Simulation summary

r2SCAN+rVV10 gives wurtzite AlN alloyed with Ca and Ti at 16.7% and 16.7% of the cation sites, respectively ((0001)-oriented film at 0% biaxial strain, single Al32Ca8Ti8N48 special quasirandom structure) a volume per cation of 23.31 Å^3, a c-to-a ratio of 1.569, a ⟨u⟩ of 0.3878 and a σ∥ (mean in-plane stress, tensile positive) of 0.0 GPa.